Calculated properties

At the r²SCAN level, Ra2AsPH2 (Pm, No. 6) (remark: doubtful) shows a mean electronic relative permittivity of 5.783 and a long-wavelength refractive index (mean over directions) of 2.405.